Q: What does PET-OMAD-S (machine-learned potential) give for ordered Cs2AuAs0.5P0.5 (Amm2) (-2.4% [100] uniaxial strain)?
A: The energy relative to the unstrained cell is 0.918 meV/atom and the uniaxial stress, positive in tension is -0.324 GPa.

Task: estimate the Stillinger-Weber (force field) result for ordered Cd0.375Zn0.625Se0.5Te0.5 (R3m) (-2.25% [0001] uniaxial strain).
Answer: energy relative to the unstrained cell 3.277 meV/atom and uniaxial stress, positive in tension -1.695 GPa